Simulation summary

## Fe$_{4}$Pt$_{3}$Pd$_{2}$ in C2/m
vdW-DF-C09 results
magnetization M: 1.53 μB per atom

## Eu$_{2}$CN$_{2}$Cl$_{2}$ in C2/m
LDA+U results
magnetization M: 2.00 μB per atom

## UHg$_{2}$ in P6/mmm
PBEsol+SOC results
remark: doubtful: differences from other cells or methods may come from unequal k-meshes, smearings or other settings
magnetization M: 0.98 μB per atom

## VRuIrGa in F-43m, (110) face, 8.5 Å thin film
BEEF-vdW results
magnetization M: 0.03 μB per atom

## FeCo6Ga5 in Cmmm
r²SCAN results
magnetization M: 0.59 μB per atom

## Mn2Zr2CGe2 in I4/mmm, (100) surface, 7.6 Å film
HSE results
magnetization M: 1.06 μB per atom

## DyPtSb in F-43m
WC results
magnetization M: 1.67 μB per atom

## Co$_{5}$CuGa$_{4}$ in P4/mmm, (110) face, 8.0 Å thin film
HSE12s results
magnetization M: 0.90 μB per atom

## LiFeO3 in Pnna, (100) surface, 7.1 Å film
GGA-PBEsol results
remark: not the ground state
magnetization M: 0.47 μB per atom

## MnCo2Al in Fm-3m, (110) surface, 6.0 Å film
PBEsol+SOC results
magnetization M: 1.10 μB per atom

## Ce$_{2}$Ni$_{2}$Sn in Immm
r²SCAN results
magnetization M: 0.31 μB per atom

## Fe2PdAl2B2 in Cmmm
r²SCAN results
magnetization M: 0.44 μB per atom

## Mg$_{2}$VI$_{6}$ in P-31m
HSE06+D3 results
magnetization M: 0.33 μB per atom

## Mg$_{2}$PbMnO$_{6}$ in R3
HLE16 results
magnetization M: 0.30 μB per atom

## MnFe4 in I4/mmm, (001) surface, 7.0 Å film
DFT-LDA results
magnetization M: 2.13 μB per atom

## NdCuAl$_{3}$ in I4mm
HSE results
magnetization M: 0.62 μB per atom

## Ru$_{3}$Co$_{2}$Ni$_{2}$ in R-3m, (10-11) face, 8.9 Å thin film
r²SCAN results
magnetization M: 1.13 μB per atom

## MnCo$_{3}$Al$_{2}$ in P4/mmm, (101) face, 10.7 Å thin film
GGA-PBEsol results
magnetization M: 0.78 μB per atom

## CeTeCl in P4/nmm
PBEsol+D3(BJ) results
magnetization M: 0.33 μB per atom

## CoNiCuAl3 in P4mm, (110) surface, 4.1 Å film
PBEsol+SOC results
magnetization M: 0.08 μB per atom

## Hf3VTe8 in R-3m, sheet, 1 layer
GAM results
remark: doubtful
magnetization M: 0.14 μB per atom

## Rb3TiCl6 in R-3
HISS results
magnetization M: 0.10 μB per atom

## Fe2TlSe2 in I4/mmm, (100) surface, 3.6 Å film
HSE results
magnetization M: 1.40 μB per atom

## Ra$_{2}$LaOsO$_{6}$ in Fm-3m, (110) face, 12.2 Å thin film
GGA-PBEsol results
remark: not the ground state
magnetization M: 0.21 μB per atom